* V_O in a-In-Ga-Zn-O (In:Ga:Zn = 4:1:1), 174-atom supercell, sample 4: DD-PBE0 (remark: a learned potential made the glass; not checked against measurements; corrected for the glass's own relaxation) defect level +2/0 below E_C (positive = below the CBM), with each charge state at its minimum-energy site -0.46 eV
* diamond cubic Si (space group Fd-3m), Cu on Si's site, charge 0, spin 1/2, about Cs symmetry, nucleus: Si with 4 Si at 2.35 to 2.36 Å, 3.86 Å from the atom with the most spin, mean of 2 alike: r2SCAN on HSE06 geometries (remark: not the lowest state that a search found; not HSE06's ground state; may be spin-contaminated; sensitive to the k-mesh; the isotropic part lacks core polarization) ²⁹Si isotropic hyperfine coupling constant -16.5 MHz, ²⁹Si anisotropic hyperfine parameter b (with A∥ = a + 2b) -4.13 MHz
* Lu5Ir3 (space group P63/mcm), r2SCAN structure: LAK Sharvin conductance per unit area through the (0001) plane 0.247 ×10¹⁵ S/m², Sharvin conductance per unit area through the (10-10) plane 0.249 ×10¹⁵ S/m², Sharvin conductance per unit area through the (11-20) plane 0.248 ×10¹⁵ S/m², Sharvin conductance per unit area through the (10-11) plane 0.261 ×10¹⁵ S/m²
* a-SiBCN containing 8 at.% H (Si₂₈B₂₄N₅₄C₈H₁₀ cell), reaction Si-N + NH3 → Si-NH2 + H-N of one molecule with one Si-N bond, single bond of length 1.71 Å chosen for a low saddle-point energy, nearest neighbours 2 N and 1 C for the attacked Si and 3 Si for the leaving N, angles to the bond at the latter 112° and 114°: transition-state theory on r2SCAN+rVV10 (remark: not checked against measurements; the glass is a bond-switching model; this glass's gap and easiest reactions may be those of defects; may be several orders of magnitude too high; the attacked bond doesn't fully break; no tunnelling or back reaction) decadic logarithm of the rate coefficient in s⁻¹ for a molecule in the site neighbouring the bond at 25 °C -9.7, log10 of the reaction rate per bond in s⁻¹ at 25 °C, in equilibrium with the gas at 1 bar -9.7
* interstitial O at the Σ3 (111)[1-10] symmetric tilt grain boundary in CsCl-type NiAl, areal solute density 3.52 atoms/nm²: r²SCAN minimum O-Al distance 1.95 angstrom, minimum O-Ni distance 2.03 angstrom, Bader partial charge on the O solute -1.73 e, Δδ_n (normal expansion, relative to clean GB) 0.05 angstrom
* Ru(0001)-(2×2)-O surface (0.25 ML, hcp sites), reaction Pt(MeCp)Me3 → C9H15Pt* + H* (dissociative adsorption), periodic surface cell, 1.01 nm²: r2SCAN+rVV10 (remark: not checked against measurements) precursor-state adsorption energy before reaction (negative = bound) -1.27 eV, reaction energy relative to the separated reactants -0.53 eV, product energy referenced to the separated reactants, at the energetically preferred site found -0.86 eV
* gas-phase abstraction Si(CH3)3(N(CH3)2) + OH → Si(CH2)(CH3)2(N(CH3)2) + H2O: ωB97X-D3(BJ) entropy change from separated reactants to the transition state on the doublet potential energy surface at 298 K and 1 bar -148.4 J/(mol K), zero-point vibrational energy contribution to the enthalpy of activation from separated reactants along the doublet path -2.9 kJ/mol
* a-SiN:H ([H] = 20 at.%, cell composition Si₄₄N₆₂H₂₆), reaction Si-H + NH3 → Si-NH2 + H2 of one molecule with one Si-H bond, at the bond with the lowest TS energy found: r2SCAN+rVV10 (remark: barely checked against measurements; the glass is a bond-switching model; probably about 0.2 eV too low, to judge by coupled cluster on molecules) activation energy relative to the molecule's lowest-energy state next to the bond 1.43 eV
* amorphous HfO₂ surface bearing 6.7 OH groups per nm², reaction O-H* + Si(nPr)(OMe)3 → O-Si(nPr)(OMe)2* + MeOH (Si(nPr)(OMe)3 = trimethoxy(propyl)silane), lateral cell area 1.19 nm², under 10 Pa of gas: transition-state theory on optB88-vdW//r2SCAN+rVV10 (remark: r2SCAN+rVV10 missed its lab check on sticking probabilities; one patch of a glass that a learned potential made) Arrhenius activation energy referenced to the adsorbed state at 250 °C 0.69 eV, log k (base 10, k in s⁻¹) for the surface reaction from the adsorbed state at 250 °C 4.3, log10 of the reaction probability per impingement at T = 250 °C -2.4
* quartz (silicon(IV) oxide) (space group No. 154), Cu in an interstitial position (Cuᵢ), total magnetic moment 0 μB for q = +1 and 1 μB for q = 0: HISS (remark: one charge is never the lowest (negative U); this method missed its lab check) donor level (+1/0) above E_v 7.47 eV, donor level (+1/0) below E_c 1.51 eV
* single Mo adatom on a coherently strained Nb bilayer on a substrate of Ta(110): transition-state theory on PBEsol with r2SCAN+rVV10's prefactor (remark: not checked against measurements; the added element's arrangement is assumed) jump rate per path along the easiest diffusion direction at 25 °C 390000 s⁻¹, jump rate per path along the easiest diffusion direction at 100 °C 8.4e+06 s⁻¹, jump rate per path along the easiest diffusion direction at 250 °C 2.8e+08 s⁻¹, jump rate per path along the easiest diffusion direction at 400 °C 2e+09 s⁻¹
* aqueous conversion of [In(NH3)2(OH)(H2O)3]²⁺ (distorted octahedral, singlet) to [In(NH3)2(OH)(H2O)4]²⁺ (pentagonal bipyramidal, singlet), liquid water as the balancing species: ωB97M-V/SMD//B3LYP-D4 with no outer waters (remark: not checked against measurements) standard Gibbs free energy change at 25 °C 21.9 kJ/mol